hybrid DFT (HSE06) gives boron replacing silicon neighboring boron replacing silicon in 4H-silicon carbide (in its lowest form at each charge) (remark: the pair may not be bound; not checked against measurements) a relaxation volume in charge state -2 with the Fermi level at the valence band maximum of -12.1 Å^3, a relaxation volume in charge state -2 with the Fermi level at the conduction band minimum of -12.8 Å^3, a strain derivative of the defect formation energy, dE_f/dε, for biaxial tension in the (001) plane, q = -2, E_F at the VBM of 385 meV/%, a dE_f/dε for uniaxial stress ∥ [100] (ε > 0 in tension, q = -2, E_F = E_VBM, min. over orientations) of 149 meV/% and a formation energy change per unit tensile strain under [100] uniaxial stress, highest value over orientations, q = -2, E_F at the valence band maximum of 154 meV/%.